DFT results

r2SCAN on r2SCAN+rVV10 geometries run on SiO2 (amorphous, Si-CH3 coverage 4.1 nm⁻²), N atom (in NO; bonded to O, and to C of the surface) of reacted NO (turned into CH3NO (with CH3 from the slab, on Si)), adsorbed at a surface density of 0.69 × 10¹⁴ per cm² (remark: one small patch, and a learned potential made the glass; other products may be lower) finished: ground-state partial charge on N from Bader analysis = -0.31 e, local spin magnetic moment on N in the ground state = 0.57 Bohr magnetons